Computed values

According to DFT-r2SCAN, Mg6MnN5 (P63/mcm) has a distance to the next valence band of its spin of 0.00 eV. At the DFT-r2SCAN level, Zr₂V₃Ni (R-3m) (remark: With all its spins parallel, the crystal lies 1.5 meV per spin above this order in r2SCAN, which is far less than in the model. So its spins don't follow the model, and none of these values can be relied on) shows a Curie Weiss temperature of -68 K. At the DFT-r2SCAN level, Cu₃SbS₄ (P-43m) shows a shear modulus of 27.1 GPa, a Young's modulus of 72.8 GPa, a Poisson ratio of 0.34, a density of 4.72 g/cm³, a hydrostatic bulk modulus of 77.4 GPa and a universal anisotropy index of 0.73. In the lab, Cu3SbS4 (famatinite, I-42m) shows a density of 4.687 g/cm³ (299 K, X-ray density). According to DFT-HSE06, C₁₇H₁₅N₂O₂ (Cc) has a calculated least direct gap of 2.82 eV. At the r²SCAN+U level, MgMnF₆ (P-31c) shows a nearest neighbours (Mn–F) of 1.81 Å and a nearest neighbours (Mg–F) of 2.00 Å. According to DFT-r2SCAN, Ca₃RhPd (Fmmm) has a volume of 24.1 Å³ per atom. At the r²SCAN+rVV10 shifted to the HSE06 gap level, C15H16Cl2N2Pd (P-1) shows a refractive index at long wavelengths of 1.92, an electronic permittivity of 3.68, a refractive index at 589 nm of 2.04, a birefringence at long wavelengths of 0.419, a birefringence at 589 nm of 0.530 and a Abbe number of 7.0. According to DFT-r2SCAN, Tl₂SrF₈ (C2/m) has a mean Bader basin volume (Tl) of 13.6 Å³, a mean Bader basin volume (Sr) of 16.3 Å³ and a mean Bader basin volume (F) of 12.4 Å³.